Calculated properties

[PBE+U] Li5CoF8 in No. 166: theoretical band gap on the k-point mesh, which may exceed the true gap (0 if below 0.1 eV) = 2.08 eV
[PBE+U] LiCoSbO4 in No. 74: theoretical band gap on the k-point mesh, which may exceed the true gap (0 if below 0.1 eV) = 1.46 eV
[r2SCAN meta-GGA] Cs2Co3HfF12 in No. 166: theoretical band gap on the k-point mesh, which may exceed the true gap (0 if below 0.1 eV) = 1.74 eV
[PBE+U] Mg3Co3MnO8 in No. 166: theoretical band gap on the k-point mesh, which may exceed the true gap (0 if below 0.1 eV) = 1.77 eV
[PBE+U] Mn4PtO5 in P2/m: theoretical band gap on the k-point mesh, which may exceed the true gap (0 if below 0.1 eV) = 0.00 eV
[DFT (PBE)] TbNiB4 in No. 139 (remark: 4f levels left out): theoretical band gap on the k-point mesh, which may exceed the true gap (0 if below 0.1 eV) = 0.00 eV
[DFT (PBE)] Ca2Mn6As5 in No. 139: theoretical band gap on the k-point mesh, which may exceed the true gap (0 if below 0.1 eV) = 0.00 eV
[r2SCAN meta-GGA] Sr2NiBi2O6 in No. 64: theoretical band gap on the k-point mesh, which may exceed the true gap (0 if below 0.1 eV) = 0.00 eV
[PBE+U] K2LiCo3F12 in No. 12: theoretical band gap on the k-point mesh, which may exceed the true gap (0 if below 0.1 eV) = 1.92 eV
[r2SCAN meta-GGA] Tl3Mn2F7 in No. 139: theoretical band gap on the k-point mesh, which may exceed the true gap (0 if below 0.1 eV) = 2.49 eV
[PBE+U] double perovskite Eu2HoTaO6 (remark: 4f levels left out): theoretical band gap on the k-point mesh, which may exceed the true gap (0 if below 0.1 eV) = 1.65 eV
[PBE+U] AgCoSbF6 in No. 102: theoretical band gap on the k-point mesh, which may exceed the true gap (0 if below 0.1 eV) = 2.79 eV